Calculated properties

Formula & Symmetry & Case & Method & Remark & Harmonic average of the effective mass of holes over crystal directions [m0] \\
\hline
GaBr2 & C2/m & at 3 GPa & rev-vdW-DF2 & doubtful & 0.644 \\